First-principles data

zincblende TcN by PET-MAD-S 1.6 (machine-learned potential) -> ΔE relative to the NiAs-type structure -14.83 meV atom⁻¹
WC-type MoN in P6̄m2 by DFT (LDA) (remark: doubtful: it includes the strain energy of another functional's geometry) -> ΔE relative to the NiAs-type structure 83.67 meV atom⁻¹
WN in P6₃mc by MACE-MPA-0 (machine-learned potential) -> ΔE relative to the NiAs-type structure 56.16 meV atom⁻¹
rocksalt ZrN in Fm3̄m by MACE-MPA-0 (machine-learned potential) -> ΔE relative to the NiAs-type structure -330.9 meV atom⁻¹
TiTe in Fm3̄m by WC (remark: not the ground state; doubtful: it includes the strain energy of another functional's geometry) -> ΔE relative to the NiAs-type structure 311.6 meV atom⁻¹
wurtzite CrSe by DFT (r2SCAN) (remark: doubtful: it includes the strain energy of another functional's geometry) -> ΔE relative to the NiAs-type structure 160.2 meV atom⁻¹